Calculated properties

| crystal | symmetry | functional | result |
|---|---|---|---|
| Mo2Zn9Ga3 | P-3m1 | r2SCAN | Mo–Ga nearest-neighbor distance 2.60 Å; first-neighbor distance r(Zn–Zn) 2.60 Å |
| Nb2Co2Ga | P4/mbm, No. 127 | r2SCAN | Nb–Co nearest-neighbor distance 2.47 Å; Co–Ga nearest-neighbor distance 2.68 Å |